Calculated properties

| crystal | symmetry | case | theory | result |
|---|---|---|---|---|
| tetragonal Zr8Au | I4/mmm | (001) face, 4.2 Å film | HSEsol | calculated band gap E_g 0.0 eV |
| La2Fe2In | P4/mbm | Sn substituting for In, 1 in 6 | GGA-PBEsol | substitutional energy -0.6 eV |